First-principles data

Q: What does ωB97M-V//r²SCAN+rVV10 give for the reaction SiMe3(NEt2) → SiMe3* + NEt2* (with one of the surface's OH pulled off it and onto the Si, so that the unit has no bond to the surface; SiMe3(NEt2) = (diethylamino)trimethylsilane) on amorphous HfO2 with 6.7 OH per nm² (1.19 nm² cell) (remark: r2SCAN+rVV10 missed its lab check on barriers; one patch of a glass that a learned potential made)?
A: The reaction barrier from the adsorbed state is 1.52 eV and the apparent barrier (transition state vs. separated reactants) is 0.37 eV.

Q: What does rev-vdW-DF2//r²SCAN+rVV10 give for the reaction [C6H5O]* + MoCl5 → Cl* + [C6H5O]MoCl4 at a full inhibitor layer of phenol (bound by phenol → C6H5O* + ½ H2; 5.6 per nm²) on bare TiN(100) (1.78 nm² cell) (remark: not checked against measurements; from a constrained structure, not a true saddle; its electronic state is in doubt; the adsorbed precursor is ionized, so this holds only at about one per cell)?
A: The reaction barrier from the adsorbed state is 6.34 eV.

Task: estimate the rev-vdW-DF2//r²SCAN+rVV10 result for the reaction Mo(NMe2)3* + H2 → MoH(NMe2)2* + HNMe2 on methylated amorphous SiO2 (a model of SiOCH), with 2.8 Si-CH3 and 1.4 OH per nm², carrying the product of O-H* + Mo(NMe2)4 → O-Mo(NMe2)3* + HNMe2 (1.45 nm² cell) (remark: not checked against measurements; a bond of the adsorbed molecule is much longer than in the gas; one patch of a glass that a learned potential made; the reference surface isn't in its lowest form; the reference surface relaxed to a lower form; the slab may have a lower form).
Answer: reaction barrier from the adsorbed state 1.20 eV

Task: estimate the HSE06-D3(BJ)//r²SCAN+rVV10 result for the reaction Si-H* + HfCp(NMe2)3 → Si-Hf(NMe2)3* + CpH (HfCp(NMe2)3 = (cyclopentadienyl)tris(dimethylamido)hafnium) on (110) face of silicon in which every outermost atom carries one hydrogen atom (surface cell area 1.25 nm²) (remark: r2SCAN+rVV10 missed its lab check on barriers).
Answer: reaction barrier from the adsorbed state 2.23 eV and apparent barrier (transition state vs. separated reactants) 1.50 eV

Q: What does r²SCAN+rVV10 give for the reaction C5H14NSi* → CH2* + C4H12NSi* at a full inhibitor layer of (dimethylamino)trimethylsilane (bound by SiMe3(NMe2) → SiC5H14N* + ½ H2; 2.2 per nm²) on clean Ru(10-10) (surface cell area 0.92 nm²) (remark: this method missed its lab check on layers' densities and losses; r2SCAN+rVV10's magnetism here may be an artefact)?
A: The activation energy E_a is 0.27 eV.

Task: estimate the rev-vdW-DF2//r²SCAN+rVV10 result for the reaction WF6 → WF5* + F* at a full inhibitor layer of acetic acid (bound by AcOH → C2H3O2* + ½ H2; 7.4 per nm²), less one molecule per cell, on clean W(110) (surface cell area 1.48 nm²) (remark: not checked against measurements; from a constrained structure, not a true saddle; the adsorbed precursor is ionized, so this holds only at about one per cell; the inhibitors move aside, over an unknown barrier).
Answer: reaction barrier from the adsorbed state 2.47 eV

Q: What does r²SCAN+rVV10 give for the reaction MoO2Cl2 → MoO2Cl* + Cl* on Mo(110), with half a layer of O in threefold hollows (2×1) (1.12 nm² cell) (remark: this method missed its lab check on barriers; a bond of the adsorbed molecule is much longer than in the gas; a lower path may exist; its electronic state is in doubt; other bonds change too; the path was followed in a higher electronic state)?
A: The reaction barrier from the adsorbed state is 0.23 eV.

Task: estimate the r²SCAN+rVV10 result for the reaction RuCp2 → C10H9Ru* + H* (by C-H scission, and then H2O leaves to the gas, taking the surface's OH with it; RuCp2 = bis(cyclopentadienyl)ruthenium) on native oxide of molybdenum, modeled as amorphous MoO3 with 4.1 OH per nm² (surface cell area 1.46 nm²) (remark: this method missed its lab check on barriers; a lower path may exist; a spin crossing wasn't calculated; a structure isn't fully relaxed; an electron probably moves on adsorption; from a constrained structure, not a true saddle; its electronic state is in doubt; one patch of a glass that a learned potential made; the adsorbed molecule is an ion; the path was followed in a higher electronic state).
Answer: reaction barrier from the adsorbed state 1.43 eV